Calculated properties

* AlB2(10-12) on AgGaS2(101): r2SCAN+rVV10 with HSE06 band edges (remark: this method failed a lab check: a barrier's change between two metals on one substrate) electron Schottky barrier 0.975 eV, hole Schottky barrier 1.30 eV
* Fm-3m Au(110) on Cmcm InVO4(112): r2SCAN+rVV10 with HSE06 band edges (remark: this method failed a lab check: a barrier's change between two metals on one substrate) electron Schottky barrier 1.41 eV, hole Schottky barrier 3.24 eV
* Cu3Ge(100) on TiO2(101) (P42/mnm): r2SCAN+rVV10 with HSE06 band edges (remark: this method failed a lab check: a barrier's change between two metals on one substrate) electron Schottky barrier 0.557 eV, hole Schottky barrier 2.82 eV
* HfSiS(001) on Si(100): r2SCAN+rVV10 with HSE06 band edges (remark: this method failed a lab check: a barrier's change between two metals on one substrate) electron Schottky barrier 0.599 eV, hole Schottky barrier 0.517 eV
* HfN(100) on Ca3PN(110): r2SCAN+rVV10 with HSE06 band edges (remark: this method failed a lab check: a barrier's change between two metals on one substrate) electron Schottky barrier 0.881 eV, hole Schottky barrier 0.737 eV
* SrSn(010) on MoSe2(0001): r2SCAN+rVV10 with HSE06 band edges (remark: this method failed a lab check: a barrier's change between two metals on one substrate) electron Schottky barrier 0.358 eV, hole Schottky barrier 1.04 eV
* a-La2Si2O7/GaN interface: r2SCAN with hybrid band edges (remark: a learned potential made the glass; this method failed a lab check: barrier for electrons) ΔE_c (insulator minus the semiconductor) 2.63 eV
* Pm-3m RuAl(110) on P-4m2 InGaAs2(100) [zincblende (110)]: r2SCAN+rVV10 with HSE06 band edges (remark: this method failed a lab check: a barrier's change between two metals on one substrate) electron Schottky barrier -0.0712 eV, hole Schottky barrier 0.630 eV
* Nb on AlGaSb2(001): r2SCAN with HSE06 band edges (remark: this method failed a lab check: a barrier's change between two contacts on one III–V crystal; this method failed a lab check: a barrier's change between two nitrides or other such compounds on Si or Ge) electron Schottky barrier 0.602 eV, hole Schottky barrier 0.246 eV
* antifluorite-type Li2O(111) covered by RuAl(110): r2SCAN+rVV10 with HSE06 band edges electron Schottky barrier 4.27 eV
* Mo on top of SiGe(110): r2SCAN with HSE06 band edges electron Schottky barrier 0.719 eV, hole Schottky barrier 0.315 eV
* Al2O3(0001) (corundum type) covered by Al3Sc(111): r2SCAN+rVV10 with HSE06 band edges electron Schottky barrier 4.65 eV
* Pt(111) on Li2O(110) (antifluorite structure): r2SCAN+rVV10 with HSE06 band edges electron Schottky barrier 4.27 eV
* monolayer PtSe2 on Cu(110): r2SCAN+rVV10 with HSE06 band edges (remark: this method failed a lab check: a barrier's change between two contacts, against spectra) electron Schottky barrier 0.880 eV, hole Schottky barrier 0.861 eV
* Ni3Sn4(100) on Bi2Se3O10(110): r2SCAN+rVV10 with HSE06 band edges (remark: this method failed a lab check: a barrier's change between two metals on one substrate) electron Schottky barrier 1.29 eV, hole Schottky barrier 3.40 eV
* PdTe(10-10) on LaSeF(10-12): r2SCAN+rVV10 with HSE06 band edges (remark: this method failed a lab check: a barrier's change between two metals on one substrate) electron Schottky barrier 1.06 eV, hole Schottky barrier 1.39 eV